Simulation summary

PBEsol run on Mg2CdZnO4 in P4/mmm finished: computed energy of the lowest unoccupied state relative to the highest occupied state = 0.132 eV
LDA run on Sb6STe8 in P-1, neutral Te interstitial, 30-atom cell finished: computed energy of the lowest unoccupied state relative to the highest occupied state = 0.000 eV
PBEsol run on Li2MgSi in P-43m, neutral Si_Mg defect (next to 8 Li, 2 Mg and 4 Si), 32-atom simulation cell finished: computed energy of the lowest unoccupied state relative to the highest occupied state = 0.000 eV
PBE+D3(BJ) run on ordered In0.25Ga0.25Al0.5P in P3m1, Si_P defect (next to 4 Al), with 25% silicon finished: computed energy of the lowest unoccupied state relative to the highest occupied state = 0.000 eV